Simulation summary

HSE06 hybrid DFT gives N_i in c-indium oxide (spin state with total moment 2 μB for defect charge +1 and 1 μB for defect charge 0) (remark: the host also self-traps holes; from an extrapolated curve; such barriers missed their lab check, and real ones can be far lower) a Marcus activation energy for hole capture by the defect in charge state 0 of 0.21 eV.

DD-RSH-CAM predicts that Bi_Ge in tetragonal germanium dioxide (remark: a charge may not be stable; this method missed its lab check on levels) has a PL band width W(300 K) for hole capture by the 0 state of 0.78 eV.

r2SCAN meta-GGA gives F on O's site next to interstitial H in rhombohedral LaAlO3 (space group R-3c) (charge 0, C1 symmetry, local vibrational mode: the highest of 3) a proportion of the vibrational mode's kinetic energy localised on the hydrogen of the defect of 0.98 and a polar angle θ of the displacement relative to c (defect H) of 63 deg.

HSE06+D3(BJ)//r²SCAN+rVV10 predicts that an isolated Sb adatom on H-passivated Si(111) with one H per top-layer Si atom (remark: not checked against measurements; it has partly or wholly broken a bond of the surface) has an adsorption energy relative to the free atom (negative = bound) of -1.655 eV.